Formula & Space group & Method & Bulk modulus B_0 [GPa] \\
\hline
CuAgCdSnS4 & I-4 & vdW-DF-cx & 69 \\
In6PAs4Sb & Pmm2 & GGA-PBEsol & 55 \\